First-principles data

[r²SCAN] Ca2Co2Rh3B4 (space group Fmmm): formation energy = -0.51 eV per atom
[r2SCAN+rVV10] Ga2AlAsSe3 (space group Cm): shear modulus = 29 GPa, Young's modulus = 72 GPa